Simulation summary

At the MACE-MPA-0 (machine-learned potential) level, Sr<sub>2</sub>TlInBr<sub>6</sub> (No. 146) shows a second-order elastic constant C<sub>44</sub> of 7.72 GPa, a Poisson's ratio (Voigt–Reuss–Hill average) of 0.351, a longitudinal acoustic velocity (polycrystalline average) of 2.436 km/s, an aggregate shear-wave velocity V<sub>S</sub> of 1.166 km/s and a Debye temperature derived from elastic moduli of 113.7 K.